Simulation summary

According to r²SCAN+rVV10, an α-In<sub>2</sub>Se<sub>3</sub> homobilayer in the AcBbA BcCaB configuration with both tetrahedrally coordinated sides at the interface (biaxially strained by -1%, stacking written from the bottom layer up, anion sites capitalized) (remark: not checked against measurements; a layer's own planes slip at some shifts, so it may keep its form only by symmetry) has an interlayer spacing d (between the facing atomic planes) of 3.156 Å, an out-of-plane potential difference (top minus bottom, in vacuum) of -3.6 mV, a wavenumber of the rigid-layer shear mode of 11.4 cm^-1, a LB mode frequency (rigid-layer approximation) of 20.8 cm^-1, a ⟨φ⟩_top − ⟨φ⟩_bottom (layer averages of the electrostatic potential at the atoms) of -4.4 mV and an electron transfer from the bottom layer to the top layer of 0.37 ×10¹² cm⁻². According to optB86b-vdW, an antiparallel bilayer of PtSe2 in AbC AcB stacking (sites lettered from the bottom, anions in capitals) (remark: not checked against measurements; sensitive to the choice of valence shells) has an interlayer spacing d (between the facing atomic planes) of 2.812 Å. According to r²SCAN+rVV10, a 0°-aligned WSe<sub>2</sub>/WSe<sub>2</sub> bilayer (bottom layer AbA, top layer BcB) (at 1 GPa vertical pressure, sites listed from the bottom up, capitals for anions) (remark: not checked against measurements) has an interlayer spacing d (between the facing atomic planes) of 3.153 Å, an out-of-plane potential difference (top minus bottom, in vacuum) of -61.7 mV, a wavenumber of the rigid-layer shear mode of 16.4 cm^-1, a LB mode frequency (rigid-layer approximation) of 29.5 cm^-1, an energy spacing between the highest and second-highest valence bands at K of 71 meV and a ⟨φ⟩_top − ⟨φ⟩_bottom (layer averages of the electrostatic potential at the atoms) of -59.8 mV. According to DFT (LDA), a parallel bilayer of BN in Ab Bc stacking (at -2% biaxial strain, sites lettered from the bottom, anions in capitals) (remark: not checked against measurements) has an interlayer spacing d (between the facing atomic planes) of 3.225 Å, an out-of-plane potential difference (top minus bottom, in vacuum) of 135.6 mV, a wavenumber of the rigid-layer shear mode of 36.1 cm^-1, a LB mode frequency (rigid-layer approximation) of 81.6 cm^-1 and a ⟨φ⟩_top − ⟨φ⟩_bottom (layer averages of the electrostatic potential at the atoms) of 132.0 mV. At the r²SCAN+rVV10 level, an antiparallel bilayer of MoSe2 in AbA BaB stacking (registry given bottom first, anions in caps) shows an interlayer spacing d (between the facing atomic planes) of 3.257 Å, a wavenumber of the rigid-layer shear mode of 17.1 cm^-1 and a LB mode frequency (rigid-layer approximation) of 29.9 cm^-1. At the r²SCAN+rVV10 level, a bilayer of H-MoSTe (S-Mo-Te from the bottom) on WSe2 in AbA BcB stacking (stacking written from the bottom layer up, anion sites capitalized, lattice mismatch fully accommodated by strain) (remark: not checked against measurements) shows an interlayer spacing d (between the facing atomic planes) of 3.104 Å, an out-of-plane potential difference (top minus bottom, in vacuum) of 1342.7 mV, a wavenumber of the rigid-layer shear mode of 16.9 cm^-1, a LB mode frequency (rigid-layer approximation) of 27.9 cm^-1 and an electron transfer from the bottom layer to the top layer of 6.11 ×10¹² cm⁻². According to rev-vdW-DF2, a parallel bilayer of InSe in AbbA BccB stacking (at +1% biaxial strain, sites lettered from the bottom, anions in capitals) (remark: not checked against measurements; sensitive to the choice of valence shells) has an interlayer spacing d (between the facing atomic planes) of 2.986 Å.